Calculated properties

- O vacancy with added N near the amorphous SiO₂/amorphous InGaZnO₄ interface, 6.4 Å into the a-InGaZnO₄ from interface 1: HISS (remark: one site in one model; the defect moves or rebonds away from this site; includes a wider rearrangement of the stack; an unsure charge correction; the same calculation in HSE06 missed its lab check) Fermi level above the amorphous InGaZnO₄ VBM at which charge states +5 and +4 have equal formation energy 1.77 eV
- substitutional Cu on an Ga site near the amorphous Al₂O₃/amorphous InGaZnO₄ interface, distance to interface 2 = 0.5 Å, in a-InGaZnO₄, O coordination number 5: TASK (remark: one site in one model; one charge is only metastable; the glass itself may hold the carrier) Fermi level above the amorphous InGaZnO₄ VBM at which charge states -1 and -2 have equal formation energy 2.56 eV
- interstitial oxygen near the interface between amorphous HfO₂ and the underlying amorphous InGaZnO₄, in amorphous HfO₂, 5.5 Å away from interface 2, relaxed coordination 2 × Hf + 1 × O in charge state +2 and 3 × Hf in charge state -2: r2SCAN (remark: one site in one model; the glass itself may hold the carrier; the defect moves or rebonds away from this site; the same calculation in HSE06 missed its lab check) Fermi level above the amorphous InGaZnO₄ VBM at which charge states +2 and 0 have equal formation energy 0.37 eV